With DFT-PBEsol, we obtain for orthorhombic Mo5Ti (No. 65) a lowest optical phonon at the zone centre (negative if imaginary) of 147.6 cm⁻¹.

Calculations on orthorhombic AlLaO8Ta2 (No. 65) with GW (G0W0 from PBE) yield a computed smallest direct gap of 4.258 eV.

Calculations on rhombohedral As2Na3Rb3 (No. 166) with r²SCAN+SOC (remark: doubtful) yield a hole mass (harmonic mean over directions) of 2.222 m_e.

With vdW-DF2, we obtain for trigonal Cd3Mg3Se5Te (No. 156) (-1.6% uniaxial strain along [0001]) an energy relative to the unstrained cell of 1.361 meV/atom and a uniaxial stress, positive in tension of -0.844 GPa.

With DFT-PBEsol, we obtain for monoclinic lanthanum pyrosilicate (No. 12) an electron effective mass of 0.64 m_e.

Calculations on Hf3NbPd2 (P4mm) with DFT-PBEsol yield an elastic constant C33 of 170.8 GPa, an elastic constant C44 of 81.78 GPa, a Drude plasma energy (mean over directions) of 3.768 eV, a Drude plasma energy (in the basal plane) of 4.066 eV, a Drude plasma energy (along c) of 3.086 eV and a resistivity times mean free path, ρλ (mean over directions) of 16.02 10⁻¹⁶ Ω m².

With HLE17, we obtain for orthorhombic SeTe2 (No. 63) a density of states within about 0.2 eV of the Fermi level of 0.693 states/eV per atom.

Calculations on orthorhombic B4V (No. 71) with DFT-PBEsol yield an elastic Debye temperature of 1286 K.

With optB88-vdW, we obtain for CrCo2Al (Fm-3m) (+2% biaxial strain in the (001) plane) a volume of 11.7 Å³/atom.

Calculations on monoclinic Mg2Se3TeZn2 (No. 5) with DFT-HSE06 yield a computed smallest direct gap of 2.727 eV and a hole mass (harmonic mean over directions) of 0.390 m_e.

Calculations on orthorhombic Ba3S4Sn (No. 25) (at 2 GPa) with DFT-r2SCAN (remark: without LO-TO splitting) yield a highest zone-center phonon of 262 cm-1.

Calculations on trigonal CsO6SbTe (No. 149) with DFT-r2SCAN yield a lowest optical phonon at the zone centre (negative if imaginary) of 53.61 cm⁻¹, a mean electronic relative permittivity of 2.878, a long-wavelength refractive index (mean over directions) of 1.697 and a birefringence (extraordinary less ordinary index) of -0.193.

Calculations on orthorhombic Al2BiO8Sb (No. 65) with DFT-r2SCAN yield a density of 6.652 g/cm³, a mean distance to the nearest neighbour of 1.934 Å, a lattice constant a of 6.376 Å, a lattice constant b of 6.483 Å, a lattice constant c of 6.193 Å and a mean distance from the Al site to its 6 nearest neighbours of 1.930 Å.

With DFT-PBEsol, we obtain for monoclinic AlCaGaS2Se2 (No. 4) an electron effective mass of 0.49 m_e.

Calculations on monoclinic Cd2STe3Zn2 (No. 5) with DFT-HSE06 yield a bulk modulus of 48 GPa.

With RPA@r²SCAN, we obtain for monoclinic MoW (No. 11) a formation energy of -0.01 eV/atom.

Calculations on tetragonal Ba2LiO4Sc (No. 123) with DFT (LDA) yield a bulk modulus of 87 GPa.

With LDA+SOC, we obtain for tetragonal At2Cl2Cs2Pb (No. 139) (remark: doubtful: it includes the strain energy of another functional's geometry) a formation energy of -1.32 eV/atom.

Calculations on monoclinic NbPt2TaZn8 (No. 12) with rev-vdW-DF2 (remark: doubtful: it includes the strain energy of another functional's geometry) yield a formation energy of -0.09 eV/atom.

With PET-OMAD-S (machine-learned potential), we obtain for tetragonal AgCu2Pd3 (No. 123) a shear modulus (Hill average) of 40.85 GPa, a Young's modulus (Hill average) of 112.8 GPa, an elastic constant C11 of 191.8 GPa, an elastic constant C12 of 126.0 GPa, an elastic constant C13 of 153.3 GPa and an elastic constant C33 of 164.4 GPa.

With optB86b-vdW, we obtain for tetragonal Pb3SeSn2Te4 (No. 107) (at 3 GPa) a volume of 30.6 Å³/atom.

Calculations on zinc-blende AlAs (F-43m) (-2% biaxial strain in the (111) plane) with DFT-r2SCAN yield a static dielectric constant of 10.0. Experimentally, unstrained AlAs (zincblende, F-43m) has a static permittivity of 10.1 (300 K).

With GFN1-xTB (tight binding), we obtain for trigonal Al2AsP (No. 156) (on the lattice of Ga2PAs) a lowest optical phonon at the zone centre (negative if imaginary) of 42.38 cm⁻¹.

With DFT-PBEsol, we obtain for In4Al3P6As (R3m) (remark: doubtful) an electron effective mass of 0.38 m_e.